First-principles data

Formula; Space group; System; Theory; Result; measured
21R-SiC; R3m; -; optB88-vdW; calculated smallest direct gap 3.102 eV; SiC (cubic, F-43m): smallest direct gap 6.0 eV (300 K)
monoclinic Ca3S2BrCl; Cm, No. 8; -; HSE06; "calculated smallest direct gap 4.506 eV; shear modulus (Hill average) 19.32 GPa; Young's modulus (Hill average) 48.28 GPa; Poisson's ratio (Hill average) 0.250; longitudinal speed of sound in a polycrystal 4.753 km/s; transverse speed of sound in a polycrystal 2.746 km/s"; -
tetragonal Ag2ZnSiS4; I-42m, No. 121; -; WC; calculated smallest direct gap 1.182 eV; Ag2ZnSiS4 (Pc): optical gap 3.28 eV
orthorhombic Cs2AgAs; Cmcm, No. 63; +1.5% (001) biaxial strain; HSE06; calculated smallest direct gap 1.721 eV; -